Calculated properties

Formula, Case, Functional, Remark, Grafting energy per molecule from the vapour onto the ungrafted surface (favourable when negative) [eV], Monolayer formation energy per unit area from the uncoated surface and the gas (negative if favourable) [eV/nm²], WF of the uncoated surface [eV]
bare Au(111) surface, "ordered monolayer of the sulfonic acid C6H6O3S (R-SO3H → RSO3* + ½ H2, R = phenyl), 3.92 molecules per nm², 2 per cell", rev-vdW-DF2, not checked against measurements; without the herringbone reconstruction, -0.40, -1.6, 5.49